DFT results

According to r²SCAN, tetragonal AlCu4Zn3 (I4/mmm) has an interband ε2 (3 eV) of 16 and an interband ε2 (5 eV) of 4.8.

According to r²SCAN, Ni2InAl (P4/mmm) has an interband ε2 (0.5 eV) of 7.4, an interband ε2 (0.75 eV) of 3.6, an interband ε2 (1 eV) of 4.2, an interband ε2 (1.25 eV) of 5.5, an interband ε2 (1.5 eV) of 6.9 and an interband ε2 (2 eV) of 12.

According to r²SCAN, monoclinic B2IrPt3 (C2/m) has an interband ε2 (0.5 eV) of 93, an interband ε2 (0.75 eV) of 47, an interband ε2 (1 eV) of 33, an interband ε2 (1.25 eV) of 23, an interband ε2 (1.5 eV) of 18 and an interband ε2 (2 eV) of 15.

At the r²SCAN level, tetragonal AsLiOPa (P4/nmm) shows an interband ε2 (3 eV) of 13 and an interband ε2 (5 eV) of 4.6.